Computed values

sigma-9 (221)[1-10] symmetric tilt grain boundary in bcc W containing Cl, substituting for W 1.3 Å from the boundary plane, one solute atom per 0.90 nm² | DFT (r2SCAN) (remark: this method missed its lab check; the solute relaxes over 1 Å off that site) | segregation energy ΔE_seg from a bulk W substitutional site (negative if bound) -3.01 eV